r²SCAN predicts that VPd9Sn2 (#123) has an E_form of -0.42 eV per atom.
r2SCAN+U+rVV10 predicts that MnAlCl6 (#5) has an E_form of -1.50 eV per atom.